Calculated properties

| formula | symmetry | theory | result |
|---|---|---|---|
| W2Pt3 | I4/mmm, No. 139 | r2SCAN meta-GGA | calculated density 20.60 g/cm^3; mean nearest-neighbor separation 2.734 Å; unit cell dimension a 2.746 Å; c 20.37 Å; mean W-site bond distance (CN = 12) 2.772 Å |
| TaTiW2Mo2 | I4/mmm, No. 139 | HSEsol | average DOS within approximately ±0.4 eV of the Fermi level 0.677 states/eV per atom |